Calculated properties

PET-OMat-S (machine-learned potential) gives Mg$_2$PbGe$_3$Sn$_2$Se$_8$ (space group C2/m) (remark: doubtful: the cell and its end members may not have kept one structure) an energy of mixing ΔE$_{mix}$ (reference states: MgPb$_2$SnSe$_4$ and MgGe$_2$SnSe$_4$, both in space group Cmmm) of -0.043 meV per atom.